- Ni3CoSi8 (space group Pm-3m), under biaxial strain of -1.5% in the (111) plane, other dimensions fixed: GGA-PBE (remark: doubtful) D(E) averaged from about 0.4 eV below to about 0.4 eV above EF 0.173 states/eV per atom
- IrAl (space group R-3m): PBE+rVV10L volume per atom 14.3 Å³/atom
- MgCdO2 (space group P3m1): r2SCAN+D4 heat of formation -2.05 eV per atom
- scandium orthoaluminate (ScAlO3) (space group I4/mcm): LDA heat of formation -3.49 eV per atom
- ScPb2SbO6 (space group Fm-3m): LDA average electron effective mass 0.30 m₀
- cubic BaTiO3 (space group Pm-3m): PW91 bulk modulus B0 166 GPa [experiment: bulk modulus 200 GPa (cubic perovskite)]
- PbSi5C2Ge4 (space group Pm): optB88-vdW (remark: doubtful: it relaxed to a cell whose proportions differ from the given one's by over 8%) heat of formation 0.31 eV per atom
- Mg2YPO6 (space group Cc), on the lattice of Mg2YVO6: PBE0 calculated Eg^dir 5.136 eV
- Co3Ru3TiTa (space group P4mm), under biaxial strain of -1% in the (001) plane: GGA-PBEsol D(E) averaged from about 0.2 eV below to about 0.2 eV above EF 1.151 states/eV per atom, energy relative to the unstrained structure 2.927 meV/atom, average in-plane stress (σxx + σyy)/2 (tensile > 0) -3.581 GPa
- zirconium(IV) telluride (ZrTe2) (space group P-3m1): PW91 D(E) averaged from about 0.2 eV below to about 0.2 eV above EF 0.336 states/eV per atom, average Fermi velocity 5.275 10⁵ m/s
- ordered Al0.5Ga0.5P0.75As0.25 (space group Pm), [100] axis strained uniaxially by +1.6%: GGA-PBEsol volume per atom 21.1 Å³/atom
- Y4AsO4Cl (space group P2/m), [010] axis strained uniaxially by -0.5%: r²SCAN distance from yttrium to the furthest atom in its first coordination sphere 2.345 angstrom, average transverse strain 0.141 %
- PbSi5N8 (space group I-4): revPBE calculated band gap 2.20 eV
- LaMnSi2 (space group Cmcm): GGA-PBE distance from manganese to the furthest atom in its first coordination sphere 2.415 angstrom
- VTi3O8 (space group P-4m2), [001] axis strained uniaxially by -0.8%: PET-OMat-S (machine-learned potential) volume per atom 11.6 Å³/atom
- Zn5Sn (space group R32), at 10 GPa: LDA calculated band gap 0.00 eV